Simulation summary

Compound  Space group  Case  Theory  Result  experiment
monoclinic Cd3HgS4  Pm, No. 6  -  PBEsol  density 5.561 g/cm³; mean distance to the nearest neighbour 2.522 Å; lattice constant a 6.728 Å; lattice constant b 4.134 Å; lattice constant c 7.151 Å; β of the conventional cell 90.00 °  -
monoclinic Co2F2O4Se  C2/c, No. 15  -  PBE+U  volume 16.9 Å³ per atom  -
orthorhombic BaO6PbSn2  Pmm2, No. 25  pressurized to 8 GPa  PBE  longest distance from Sn to its first shell of neighbours 2.074 Å; change in volume -5.445 %  -
orthorhombic HfTa  Cmmm, No. 65  applied [001]–[010] shear of +3%  PBE  mean distance to the nearest neighbour 2.952 Å; shortest distance from Ta to its first shell of neighbours 2.952 Å; longest distance from Ta to its first shell of neighbours 2.969 Å  -
magnesium aluminate spinel  Fd-3m, No. 227  pressurized to 10 GPa  PBEsol  lattice constant a 7.979 Å; density 3.721 g/cm³; mean distance to the nearest neighbour 1.898 Å; mean distance from the Al site to its 6 nearest neighbours 1.897 Å  MgAl2O4 (spinel, Fd-3m): a = 8.081 Å (single crystal, 298 K, synthetic, flux grown); MgAl2O4 (spinel, Fd-3m) at ambient pressure: density 3.59 g/cm³ (specific gravity)
Cd6SSe2Te3  C2  -  PET-OMAD-S (machine-learned potential)  volume 24.2 Å³ per atom  -
double perovskite strontium magnesium tungstate  I4/m, No. 87  -  PBE  mean electron effective mass 1.28 electron masses  -
tetragonal Ba3O9Ti2Zr  P4mm, No. 99  (001) in-plane biaxial strain of -3.6%, no out-of-plane cell relaxation  PBEsol  energy relative to the unstrained cell 48.98 meV/atom; mean in-plane stress, positive in tension -17.29 GPa  -